First-principles data

crystal & symmetry & system & theory & remark & result \\
\hline
BeGeN2 & Pna21 & (110) surface & r2SCAN+rVV10 & may be polar & surface energy γ 2.49 J/m^2 \\
Bi$_{4}$MgSi$_{3}$O$_{13}$ & P6$_{3}$, no. 173 & temperature: 300 & Boltzmann equation in PET-MAD, on a structure that the potential relaxed and DFT didn't & - & coherence fraction κ$_{C}$/κ$_{L}$ at 300 K (MLIP, BTE) 48.94 %; four-phonon scattering fraction for heat-carrying phonons at 300 K (BTE, MLIP) 13.0 %; thermal-conductivity-weighted median phonon mean free path at 300 K from the BTE with a machine-learning interatomic potential 10.0 nm; κ$_{lat}$ (a axis, 300 K, MLIP-BTE) 1.08 W/(m K); MLIP-based phonon thermal conductivity in the b direction at 300 K from Boltzmann transport theory 1.08 W/(m K); c-axis phonon thermal conductivity κ$_{ph}$ at T = 300 K (Boltzmann transport equation, MLFF) 1.28 W/(m K) \\
Ag2BeSiTe4 & I-4 & (110) surface & DFT (r2SCAN) & - & surface energy γ 0.42 J/m^2 \\
Be$_{2}$Si$_{3}$CN$_{4}$ & P-4m2, no. 115 & - & hybrid DFT (HSE06) & - & net spin moment 0.00 Bohr magnetons per atom \\
Ga3Al3O8 & R3m & - & DFT (r2SCAN) & - & heat of formation -2.60 eV per atom \\
Rb$_{3}$LiF$_{4}$ & R-3c, no. 167 & - & r2SCAN+rVV10 & - & heat of formation -2.96 eV per atom \\
Ti2VMo2 & I4/mmm & - & DFT (r2SCAN) & - & heat of formation -0.03 eV per atom \\
Sc$_{2}$Hf$_{5}$N$_{8}$ & I4/mmm, no. 139 & - & DFT (r2SCAN) & - & heat of formation -1.95 eV per atom \\
V$_{3}$BN & Cmcm, no. 63 & spin-orbit: if heavy & isotropic Eliashberg theory in r2SCAN & - & T$_{c}$ from the isotropic Eliashberg equations using r2SCAN with any SOC correction applied 0.7 K \\
Mn6Co5Ge & Cmmm & (132) surface & DFT (r2SCAN) & - & vacuum work function 4.36 eV \\
Rb4ZnP2 & R-3m & - & r2SCAN+rVV10 & - & bulk modulus 17 GPa \\
GaAs5 & Pbam & - & r2SCAN+rVV10 & - & V/N 23.8 Å^3/atom \\